DFT results

Calculations on a substitutional Pt impurity at the Ga site in α-gallium(III) nitride (charge +2, spin 1/2, about Cs symmetry, nucleus: Ga with 4 N at 1.92 to 1.97 Å, 3.29 Å from the atom with the most spin, mean of 2 alike) with HSE06 (remark: rough, as it's sensitive to the k-mesh; the isotropic part lacks core polarization) yield a principal ⁶⁹Ga hyperfine value (smallest in size) of -5.82 MHz, a principal ⁶⁹Ga hyperfine value (middle in size) of -16.6 MHz and a principal ⁶⁹Ga hyperfine value (largest in size) of -19.6 MHz.